Computed values

[r2SCAN+rVV10] barium gold sulfide (BaAu2S2) (space group #141): ΔEf = -1.07 eV atom⁻¹
[r2SCAN+U] NiTiTeO6 (space group P42nm): elastic shear modulus = 97 GPa, modulus of elasticity in tension = 251 GPa